When Ge1 Nb1 [#216] is calculated with rev-vdW-DF2 (remark: without LO-TO splitting), the ω_max(Γ) is 250 1/cm.